DFT results

| Crystal | Symmetry | Functional | Remark | Result |
|---|---|---|---|---|
| Hf2TcIn | P4/mmm | r2SCAN meta-GGA | - | room-temperature resistivity 27.4 micro-ohm cm |
| Ba2SrHg2 | P4/mbm | r²SCAN+rVV10, for the best-conducting or the mean polarisation | above a zero of ε1 at 4.08 eV that is too damped to count | Epl of the lowest plasmon mode (best-conducting or average polarization) 7.16 eV |